Formula	Space group	System	Functional	Calculated VBM–CBM gap [eV]
Ti2Cu3Ga	P4/mmm	on the lattice of Ti2Ru3Ga	DFT-HSE06	0.00